Simulation summary

According to r2SCAN, a neutral scandium vacancy (13-fold site) in orthorhombic Sc4CSe3 (Cmmm) (cell size N_atoms = 32) has a near-Fermi-level density of states (DOS, window half-width ≈ 0.4 eV) of 0.313 states/eV per atom.